| Crystal | Symmetry | Method | Theoretical band gap [eV] |
|---|---|---|---|
| Mg2Cd3STe4 | Cm | PBEsol+D3(BJ) | 1.02 |